Computed values

## cobalt (Fm-3m), N bound to a monovacancy, FM state, N 5-fold coordinated to Co
RPBE results
vibrational energy ħω of N in the fixed host (lowest of three modes): 54 meV
vibrational energy ħω of N in the fixed host (middle of three modes): 70 meV
vibrational energy ħω of N in the fixed host (highest of three modes): 70 meV